Q: What does r²SCAN+U give for rhombohedral LiMnF3 (space group R3c, #161)?
A: The V/N is 11 Å3/atom.

Q: What does r²SCAN0 give for orthorhombic LiBaCl3 (space group Pnma, #62)?
A: The V/N is 25 Å3/atom.

Task: estimate the DFT-r2SCAN result for monoclinic Sr4CoN3 (space group C2/m, #12).
Answer: V/N 23 Å3/atom

Q: What does DFT-r2SCAN give for orthorhombic SrLa2ZnO5 (space group Pnma, #62)?
A: The heat of formation is -3.0 eV atom⁻¹.

Task: estimate the PBEsol+DMFT at 600 K with a fixed double counting, paramagnetic result for cubic Ti7MnAl24 (space group Pm-3m, #221).
Answer: band gap of the paramagnetic state from DMFT 0.0 eV, equal-time local moment from DMFT 3.07 μB and local magnetic moment at long times in dynamical mean-field theory 2.78 μB

Task: estimate the DFT-r2SCAN result for monoclinic Y4O5 (space group P2, #3) (no spin).
Answer: V/N 17 Å3/atom

Q: What does r²SCAN+rVV10 give for CuFeSi2N4 (space group Pc)?
A: The calculated band gap is 0.7 eV.

As measured, BiFeO3 (R3c) has a Néel temperature of 370 °C (rhombohedrally distorted perovskite).
Q: What does HSE06 fit to orders, Monte Carlo give for rhombohedral BiFeO3 (transition: Néel)?
A: The Néel point from a fit to magnetic orders with the HSE06 hybrid functional is 503 K.